When Pt4Sn (No. 87) is calculated with TM, the volume is 15.9 Å³/atom.